| crystal | space group | theory | remark | enthalpy of mixing ΔH_mix from the P63/mmc end members CaTe and ZnTe [meV per atom] |
|---|---|---|---|---|
| CaZnTe2 | P-31m | HSE12 | doubtful: the cell and its end members may not have kept one structure | 81.27 |